Relaxed structures from a DFT study of As on P's site at the In core of the 30° Shockley partial in InP (F-43m)

They can include metastable forms and reference structures, such as a clean host or a free molecule. Learned potentials proposed many of the starting structures, and made any amorphous part.

The defect in the dipole's cell (AsIn288P287, charge +3, net moment 1 μB), relaxed in r2SCAN:
576
Lattice="22.3452 -20.4671 0.9988 21.172 20.4671 -0.9253 0 0 16.707" pbc="T T T"
P 13.005 9.778 -0.398
P 27.51 9.79 -0.253
In 15.431 10.623 -0.276
In 29.906 10.65 -0.338
P 15.463 13.194 -0.261
P 17.893 6.39 -0.221
P 25.14 6.38 -0.182
In 20.308 7.23 -0.183
In 27.535 7.243 -0.242
P 20.282 9.785 -0.207
In 22.693 10.632 -0.202
P 22.696 13.188 -0.171
In 17.89 14.039 -0.183
In 25.102 14.04 -0.204
P 22.808 2.97 -0.09
In 17.965 3.838 -0.145
In 25.201 3.829 -0.112
P 17.959 16.605 -0.098
P 25.127 16.593 -0.126
In 20.389 17.47 -0.074
In 15.86 0.443 0.042
P 13.522 -0.477 0.142
P 20.546 -0.427 0.057
In 22.947 0.419 0.053
P 18.298 -3.824 0.209
In 20.703 -2.979 0.18
In 13.548 -3.03 0.291
In 27.992 -3 0.262
P 30.512 -7.256 0.404
As 32.97 -3.762 0.374
In 11.175 -6.557 0.477
In 32.941 -6.424 0.5
P 11.226 -4.045 0.489
P 8.738 -7.28 0.617
In 6.345 -3.005 0.73
In 35.477 -3.003 0.811
P 6.387 -0.443 0.864
In 4.054 0.469 0.98
P 42.924 -0.434 1.079
In 40.536 0.438 1.136
P 35.721 -0.432 1.15
P 4.404 3.001 1.234
In 6.859 3.827 1.3
P 6.918 6.383 1.42
In 35.988 3.951 1.461
P 35.98 6.478 1.532
P 9.971 -0.635 1.627
In 33.553 0.675 1.618
In 9.358 7.189 1.622
P 11.891 2.92 1.718
P 33.569 3.159 1.7
In 31.144 7.296 1.715
P 31.136 9.833 1.733
In 11.795 10.636 1.678
In 14.301 3.821 1.85
P 14.243 6.378 1.77
P 28.759 6.41 1.842
P 16.651 9.788 1.823
In 26.304 10.637 1.842
In 28.786 3.866 1.899
P 21.522 6.38 1.913
In 16.665 7.227 1.857
In 23.927 7.231 1.905
P 23.901 9.784 1.885
In 19.071 10.631 1.879
P 19.09 13.192 1.907
P 26.303 13.189 1.87
In 21.506 14.045 1.925
P 19.183 2.978 1.965
P 26.418 2.971 1.982
In 21.59 3.827 1.986
P 21.564 16.604 2.009
In 23.977 17.471 1.987
P 24.193 -0.44 2.142
P 31.387 -0.424 2.139
In 12.242 0.41 2.144
In 19.351 0.431 2.149
In 26.583 0.422 2.127
In 21.945 -16.61 2.229
P 16.952 -0.423 2.192
P 19.525 -17.474 2.268
P 22.005 -14.055 2.322
In 24.426 -13.207 2.334
In 21.998 -6.386 2.343
P 21.932 -3.831 2.273
In 17.103 -2.974 2.302
In 24.341 -2.993 2.289
In 17.224 -13.162 2.376
P 17.206 -10.618 2.414
P 24.445 -10.648 2.37
In 19.619 -9.777 2.368
In 26.866 -9.811 2.421
P 19.586 -7.226 2.356
P 26.859 -7.245 2.396
In 14.754 -6.393 2.442
P 14.71 -3.84 2.406
P 29.233 -3.835 2.388
In 29.281 -6.41 2.476
In 9.96 -3.098 2.471
In 31.65 -2.989 2.478
P 31.723 -10.7 2.57
In 12.375 -9.8 2.557
P 12.357 -7.258 2.602
P 34.164 -7.249 2.623
In 7.531 -6.431 2.712
In 36.596 -6.426 2.819
P 7.557 -3.882 2.769
In 7.819 0.429 2.795
P 36.664 -3.848 2.913
In 39.108 -3.011 2.998
P 2.958 -0.437 3.085
In 0.574 0.44 3.135
P 39.296 -0.444 3.205
In 36.951 0.498 3.268
P 8.133 2.926 3.373
P 37.107 3.034 3.54
In 34.784 7.292 3.647
In 10.592 3.717 3.747
P 10.583 6.301 3.733
In 32.322 3.963 3.808
P 32.366 6.484 3.796
In 13 7.197 3.843
P 13.007 9.773 3.785
In 29.922 10.667 3.83
In 27.541 7.255 3.934
P 27.522 9.803 3.922
In 15.429 10.626 3.903
P 15.455 13.198 3.92
P 15.526 2.97 3.975
P 29.991 3.017 4.002
In 17.95 3.819 4.036
P 17.886 6.377 3.957
P 25.148 6.385 3.992
In 20.302 7.226 3.994
P 20.283 9.784 3.968
In 22.695 10.637 3.975
P 22.712 13.196 4.004
In 17.883 14.036 3.995
In 25.121 14.057 3.971
P 25.187 16.617 4.048
P 22.815 2.972 4.082
In 25.205 3.835 4.062
P 17.947 16.6 4.085
In 20.372 17.463 4.106
P 27.789 -0.451 4.243
P 20.592 -0.433 4.224
In 15.662 0.427 4.242
In 22.982 0.423 4.218
In 30.135 0.486 4.199
P 23.126 -17.472 4.316
In 25.552 -16.612 4.327
In 18.358 -16.59 4.369
P 25.625 -14.056 4.427
In 20.812 -13.189 4.416
P 23.21 -7.236 4.44
In 18.38 -6.385 4.447
P 18.32 -3.834 4.383
P 25.566 -3.842 4.398
In 20.72 -2.984 4.356
P 13.222 -0.433 4.369
P 18.395 -14.039 4.456
In 28.052 -13.218 4.499
P 28.085 -10.654 4.521
P 20.816 -10.635 4.455
In 16.005 -9.783 4.515
In 23.233 -9.793 4.455
P 15.976 -7.238 4.512
In 25.628 -6.404 4.472
In 13.475 -2.981 4.472
In 27.979 -3.008 4.451
P 13.602 -10.643 4.61
In 30.513 -9.822 4.638
P 30.523 -7.241 4.584
P 32.971 -3.77 4.595
In 32.943 -6.371 4.681
In 11.112 -6.348 4.663
P 11.057 -3.761 4.681
P 8.733 -7.253 4.79
In 6.432 -2.997 4.898
In 35.421 -3.008 4.99
P 6.727 -0.438 4.988
In 4.284 0.429 5.121
P 35.693 -0.433 5.331
P 42.859 -0.441 5.262
In 40.482 0.444 5.322
P 4.441 2.982 5.399
In 6.883 3.812 5.457
P 6.93 6.375 5.582
In 35.987 3.951 5.662
P 35.979 6.478 5.73
In 9.363 7.192 5.79
In 33.539 0.683 5.872
P 11.841 2.885 5.926
P 33.565 3.166 5.893
In 31.139 7.301 5.898
P 31.133 9.838 5.905
In 11.794 10.649 5.851
In 14.274 3.79 6.039
P 14.231 6.354 5.953
P 28.754 6.414 6.02
In 16.655 7.213 6.032
P 16.648 9.777 5.997
In 26.302 10.633 6.017
P 19.189 2.978 6.137
In 28.775 3.872 6.091
P 21.524 6.379 6.087
In 23.929 7.229 6.079
P 23.899 9.782 6.06
In 19.069 10.625 6.054
P 19.092 13.187 6.079
P 26.297 13.182 6.051
In 21.509 14.044 6.096
In 23.984 17.48 6.144
P 26.41 2.971 6.16
In 21.595 3.827 6.159
P 21.572 16.604 6.175
P 16.972 -0.433 6.288
P 24.174 -0.442 6.328
P 31.375 -0.442 6.316
In 19.364 0.429 6.282
In 26.56 0.423 6.314
P 19.514 -17.472 6.449
In 21.934 -16.606 6.409
P 22 -14.051 6.499
In 24.418 -13.198 6.512
P 24.443 -10.641 6.547
In 19.618 -9.778 6.55
P 19.583 -7.227 6.541
In 21.995 -6.388 6.525
P 14.71 -3.85 6.531
P 21.926 -3.834 6.459
In 17.101 -2.983 6.457
In 24.334 -2.995 6.471
In 17.223 -13.162 6.56
P 17.205 -10.618 6.601
In 26.866 -9.808 6.601
P 26.858 -7.244 6.573
In 14.759 -6.4 6.598
P 29.243 -3.837 6.563
In 31.669 -3.009 6.637
In 12.105 0.403 6.564
P 31.726 -10.696 6.744
In 12.375 -9.807 6.691
P 12.359 -7.265 6.689
In 29.28 -6.411 6.655
P 34.16 -7.235 6.794
In 7.525 -6.445 6.898
In 9.926 -3.096 6.91
In 36.591 -6.411 7.001
P 7.527 -3.901 6.988
P 36.64 -3.833 7.089
In 39.092 -3.009 7.175
P 2.989 -0.425 7.173
In 7.679 0.446 7.22
In 0.597 0.44 7.251
P 39.274 -0.445 7.399
In 36.915 0.482 7.488
P 8.089 2.964 7.574
P 9.93 -0.626 7.736
P 37.103 3.021 7.73
In 34.769 7.321 7.834
In 10.56 3.738 7.942
P 10.574 6.317 7.91
In 32.322 3.963 8.007
P 32.358 6.49 7.976
In 12.996 7.204 8.018
P 13.006 9.78 7.956
In 29.906 10.65 8.005
P 15.557 2.974 8.149
P 17.894 6.388 8.132
In 27.533 7.245 8.116
P 20.283 9.784 8.145
P 27.51 9.791 8.1
In 15.432 10.625 8.075
P 15.463 13.195 8.088
In 25.103 14.04 8.148
P 29.989 3.011 8.176
In 17.967 3.837 8.208
In 25.199 3.829 8.245
P 25.139 6.38 8.17
In 20.31 7.228 8.17
In 22.695 10.631 8.152
P 22.698 13.187 8.181
In 17.891 14.036 8.168
P 17.961 16.6 8.248
P 25.129 16.593 8.225
P 22.806 2.969 8.262
In 20.39 17.47 8.276
P 27.775 -0.451 8.413
P 20.543 -0.428 8.406
In 15.861 0.442 8.395
In 22.944 0.419 8.398
In 30.128 0.478 8.371
P 23.136 -17.473 8.481
In 25.564 -16.614 8.486
In 20.7 -2.979 8.532
P 13.523 -0.478 8.495
In 18.349 -16.596 8.554
P 25.629 -14.058 8.592
P 18.395 -14.044 8.636
In 20.81 -13.193 8.597
P 20.818 -10.639 8.633
In 23.234 -9.796 8.635
P 23.212 -7.239 8.617
In 18.366 -6.379 8.626
P 18.295 -3.825 8.562
P 25.569 -3.844 8.572
In 13.549 -3.03 8.644
In 27.981 -3.005 8.624
In 28.06 -13.23 8.666
P 28.087 -10.663 8.695
In 15.991 -9.773 8.695
P 15.956 -7.223 8.694
In 25.628 -6.404 8.65
P 13.576 -10.603 8.791
In 30.514 -9.825 8.814
P 30.523 -7.244 8.761
In 11.175 -6.557 8.829
P 11.226 -4.045 8.842
P 32.973 -3.772 8.765
In 32.943 -6.369 8.86
P 8.738 -7.28 8.965
In 6.347 -3.005 9.082
In 35.416 -2.97 9.177
P 6.388 -0.443 9.215
In 4.056 0.469 9.33
P 42.932 -0.435 9.422
P 35.622 -0.404 9.537
In 40.545 0.435 9.474
P 4.405 3.002 9.586
In 6.86 3.828 9.653
In 35.96 3.936 9.844
P 6.919 6.384 9.773
P 35.977 6.468 9.896
P 9.971 -0.635 9.98
In 9.359 7.191 9.975
In 11.794 10.646 10.027
P 11.892 2.919 10.072
P 33.545 3.167 10.079
P 14.245 6.376 10.122
In 31.131 7.319 10.07
P 31.13 9.852 10.084
In 14.302 3.819 10.202
P 28.755 6.409 10.197
In 16.667 7.225 10.209
P 16.653 9.786 10.173
P 23.902 9.784 10.239
In 19.073 10.629 10.231
In 26.305 10.638 10.197
P 26.303 13.19 10.224
P 19.184 2.978 10.319
P 26.415 2.973 10.337
In 21.591 3.826 10.341
In 28.788 3.862 10.276
P 21.523 6.38 10.267
In 23.929 7.231 10.26
P 19.092 13.19 10.257
In 21.507 14.044 10.277
In 23.98 17.47 10.338
P 21.567 16.603 10.358
P 31.302 -0.453 10.477
P 16.954 -0.423 10.545
P 24.168 -0.443 10.494
In 12.242 0.409 10.497
In 19.354 0.43 10.502
In 26.551 0.423 10.481
In 33.533 0.687 10.494
P 19.528 -17.478 10.62
In 21.945 -16.611 10.581
P 21.923 -3.835 10.626
In 24.33 -2.995 10.641
P 22.005 -14.056 10.675
In 17.217 -13.165 10.735
In 24.425 -13.209 10.687
P 24.443 -10.65 10.724
In 19.616 -9.78 10.722
P 26.854 -7.251 10.749
P 19.583 -7.229 10.71
In 21.994 -6.389 10.697
P 29.231 -3.845 10.737
In 17.104 -2.974 10.656
P 17.204 -10.621 10.769
In 26.865 -9.814 10.775
In 14.754 -6.391 10.796
In 29.273 -6.415 10.829
P 14.71 -3.838 10.759
In 9.96 -3.098 10.824
In 31.65 -2.998 10.789
P 31.725 -10.698 10.923
In 12.374 -9.795 10.912
P 12.357 -7.253 10.955
P 34.163 -7.238 10.97
In 7.531 -6.432 11.062
P 7.558 -3.883 11.121
In 7.817 0.428 11.149
In 36.597 -6.421 11.168
P 36.659 -3.848 11.245
In 39.11 -3.017 11.342
P 2.963 -0.437 11.434
P 39.35 -0.459 11.548
In 0.579 0.44 11.481
In 36.993 0.427 11.603
P 8.132 2.925 11.726
P 37.113 2.987 11.888
In 34.778 7.301 12.001
In 10.591 3.716 12.099
P 10.582 6.3 12.085
P 13.009 9.769 12.129
In 32.337 4.023 12.173
P 32.349 6.536 12.153
In 13.001 7.194 12.192
In 29.919 10.674 12.186
P 15.527 2.97 12.329
P 17.886 6.377 12.311
P 25.148 6.385 12.348
In 20.303 7.226 12.349
In 27.542 7.255 12.289
P 20.283 9.784 12.323
P 27.522 9.804 12.277
In 15.431 10.623 12.252
In 22.696 10.637 12.329
P 15.458 13.192 12.265
In 17.885 14.031 12.347
In 25.121 14.057 12.325
P 22.815 2.973 12.439
P 30.015 3 12.35
In 17.951 3.819 12.391
In 25.206 3.833 12.42
P 22.712 13.197 12.358
P 17.955 16.594 12.428
P 25.186 16.617 12.402
In 20.378 17.461 12.454
P 27.736 -0.455 12.596
P 20.589 -0.433 12.581
In 15.664 0.427 12.596
In 22.978 0.424 12.578
In 30.088 0.445 12.554
P 23.129 -17.473 12.666
In 18.346 -16.601 12.719
In 25.554 -16.613 12.68
P 18.319 -3.833 12.737
P 25.554 -3.849 12.746
In 20.719 -2.984 12.711
P 13.224 -0.431 12.722
P 25.626 -14.057 12.779
P 18.395 -14.048 12.808
In 20.809 -13.195 12.769
P 20.814 -10.639 12.808
In 23.23 -9.797 12.808
P 23.206 -7.24 12.793
In 18.38 -6.384 12.801
In 25.623 -6.408 12.826
In 13.476 -2.98 12.826
In 27.962 -3.007 12.791
In 28.053 -13.218 12.853
P 28.086 -10.654 12.874
In 16.007 -9.779 12.869
P 15.977 -7.234 12.866
P 30.526 -7.24 12.934
P 32.981 -3.761 12.911
P 13.603 -10.634 12.964
In 30.515 -9.82 12.992
In 32.944 -6.36 13.03
In 11.111 -6.345 13.017
P 11.056 -3.758 13.036
P 8.732 -7.247 13.145
In 6.432 -2.999 13.252
In 35.44 -3.009 13.333
P 6.725 -0.439 13.342
In 4.281 0.427 13.476
P 42.881 -0.445 13.614
P 35.785 -0.462 13.695
In 40.51 0.441 13.669
In 33.551 0.682 13.673
P 4.44 2.98 13.753
In 6.882 3.81 13.81
P 6.929 6.372 13.936
In 35.976 3.94 13.986
P 35.983 6.471 14.072
In 9.362 7.19 14.143
P 33.573 3.143 14.213
In 11.797 10.638 14.196
P 11.841 2.885 14.279
P 14.23 6.354 14.305
In 31.131 7.32 14.259
P 31.13 9.853 14.266
In 14.273 3.79 14.392
In 28.791 3.86 14.423
P 21.524 6.38 14.442
P 28.756 6.408 14.374
In 16.655 7.214 14.385
In 23.929 7.23 14.433
P 16.647 9.778 14.35
P 23.899 9.782 14.415
In 19.068 10.626 14.408
In 26.303 10.633 14.372
P 19.091 13.188 14.435
P 26.296 13.183 14.406
P 19.189 2.978 14.493
P 26.417 2.973 14.516
In 21.595 3.827 14.515
In 21.508 14.044 14.451
P 21.569 16.604 14.53
In 23.982 17.479 14.499
P 16.972 -0.432 14.643
P 31.443 -0.379 14.618
In 19.365 0.43 14.639
P 24.17 -0.442 14.691
In 26.553 0.424 14.678
P 19.52 -17.473 14.796
In 21.937 -16.606 14.76
P 21.927 -3.834 14.813
In 17.102 -2.981 14.812
In 24.336 -2.995 14.824
P 22.002 -14.052 14.852
In 17.222 -13.164 14.908
In 24.42 -13.198 14.865
P 24.444 -10.641 14.899
In 19.618 -9.779 14.903
P 19.584 -7.227 14.895
P 26.861 -7.242 14.925
In 21.995 -6.389 14.879
P 14.71 -3.848 14.886
P 29.233 -3.832 14.897
In 31.633 -2.933 14.894
In 12.104 0.403 14.918
P 17.206 -10.619 14.953
In 12.374 -9.801 15.044
In 26.866 -9.807 14.954
P 12.359 -7.261 15.043
In 14.759 -6.398 14.952
In 29.283 -6.405 15
P 31.726 -10.7 15.097
P 34.167 -7.25 15.135
In 7.525 -6.445 15.256
P 7.526 -3.901 15.344
In 9.925 -3.096 15.265
In 36.598 -6.426 15.35
P 36.671 -3.852 15.423
In 39.112 -3.011 15.518
P 2.988 -0.425 15.531
In 0.595 0.439 15.613
In 7.676 0.445 15.575
P 39.314 -0.448 15.749
In 36.964 0.491 15.796
P 8.088 2.962 15.928
P 9.929 -0.625 16.091
P 37.113 3.027 16.06
In 34.773 7.321 16.169
In 10.559 3.737 16.296
In 32.34 3.951 16.308
P 10.573 6.315 16.264
P 32.366 6.481 16.32
In 12.995 7.202 16.371
P 15.556 2.975 16.503
P 30.004 3.013 16.523
In 30.171 0.476 16.687
P 23.134 -17.474 16.836
In 25.562 -16.617 16.84
P 27.812 -0.445 16.763
In 18.358 -16.592 16.898
P 25.627 -14.061 16.946
In 20.814 -13.191 16.948
P 25.578 -3.839 16.925
P 18.399 -14.042 16.985
In 28.057 -13.235 17.02
P 28.082 -10.668 17.049
P 20.821 -10.637 16.986
In 15.992 -9.773 17.045
In 23.236 -9.793 16.988
P 15.958 -7.223 17.047
P 23.217 -7.236 16.97
In 18.367 -6.378 16.98
In 25.633 -6.4 17.002
P 13.577 -10.604 17.14
In 30.507 -9.835 17.167
